Simulation summary

crystal & symmetry & case & functional & remark & E$_{form}$ [eV] & measured \\
\hline
TiVC2 & P4/mmm & neutral Ti vacancy, 32-atom cell, from the pure elements & GGA-PBEsol & - & 7.15 & - \\
NaYAsBr & P4/mmm & neutral Y interstitial, 32-atom cell, from the pure elements & GGA-PBE & doubtful: it includes the strain energy of another functional's geometry & 3.17 & - \\
monoclinic Al$_4$AsSb$_3$ & Cm & neutral vacancy on the As sublattice, 32-atom supercell, elemental reference states & revTPSS & doubtful: it includes the strain energy of another functional's geometry & 3.68 & - \\
Li & R-3m & neutral Li vacancy, under +2% of biaxial strain in the (111) plane, 36-atom cell, from the pure elements & GGA-PBEsol & - & 0.64 & Li (bcc, Im-3m): vacancy formation energy = 0.48 eV \\
lautite (CuAsS) & Pnma & neutral S vacancy, 24-atom cell, from the pure elements & revTPSS & doubtful: it includes the strain energy of another functional's geometry & 1.82 & - \\
4H-silicon carbide & P6$_3$mc & neutral vacancy on the C sublattice (site 1 of 2), 32-site supercell, μ_C at the C-rich limit & PBE+D3 & doubtful: it includes the strain energy of another functional's geometry & 4.42 & - \\
orthorhombic In$_3$AlN$_3$Sb & Pmm2 & neutral antisite Sb on the Al sublattice, 32-atom supercell, elemental reference states & PBE+D4 & - & 2.16 & - \\
beta-Ge3N4 & P63/m & neutral N vacancy (site 2 of 2), 28-atom cell, Ge-rich & MACE-MPA-0 (machine-learned potential) & - & 1.75 & - \\